DFT results

| Crystal | Symmetry | System | Functional | Remark | Result |
|---|---|---|---|---|---|
| clean (110) surface of molybdenum | - | C atom (in C4O4W; bonded to O and W, and to 3 Mo of the surface; one of 3 alike) of the adsorbed product of the step W(CO)5* → W(CO)4* + CO* (earlier: W(CO)6 dissociates at its bond to CO), adsorption density 0.89 nm⁻² | r2SCAN+rVV10 | the product may have lower forms | d(C–O) 1.31 Å; d(C–W) 2.34 Å; shortest adsorbate–surface C–Mo distance 2.09 Å; length of the longest bond from carbon to surface molybdenum 2.33 Å; height above the topmost non-hydrogen atom of the adsorbate-free surface 1.5 Å |
| bare α-Al2O3(0001) | - | C atom (bonded to O and W; one of 6 alike) of intact adsorbed W(CO)6, coverage 0.73 per nm² | r2SCAN+rVV10 | - | d(C–O) 1.14 Å; d(C–W) 2.07 Å; height above the topmost non-hydrogen atom of the adsorbate-free surface 5.3 Å |
| alpha-quartz SiO₂ | P3₂21 | C_{O}-Mg_{Si} complex, charge state +1, C1 symmetry | PBEsol at r2SCAN's lattice | - | smallest bond length r(C–O) at the defect centre (72-site cell, one-point Brillouin-zone sampling) 1.348 Å |
| bare Rh(111) | - | C atom (in C10H10Co2O4; bonded to O and Co, and to 3 Rh of the surface) of reacted dicobalt hexacarbonyl tert-butylacetylene (split into C10H10Co2O4 (on Rh) and 2 × CO (on Rh)), coverage 1.01 per nm² | r2SCAN+rVV10 | other products may be lower | d(C–O) 1.22 Å; d(C–Co) 1.83 Å; shortest adsorbate–surface C–Rh distance 2.15 Å; length of the longest bond from carbon to surface rhodium 2.33 Å; height above the topmost non-hydrogen atom of the adsorbate-free surface 1.7 Å |
| clean (111) surface of iridium | - | C atom (in C4O4W; bonded to O and W; one of 4 alike) of the adsorbed product of the step W(CO)5* → W(CO)4* + CO* (earlier: W(CO)6 dissociates at its bond to CO), adsorption density 0.98 nm⁻² | r2SCAN+rVV10 | the product may have lower forms | d(C–O) 1.15 Å; d(C–W) 2.01 Å; height above the topmost non-hydrogen atom of the adsorbate-free surface 3.8 Å |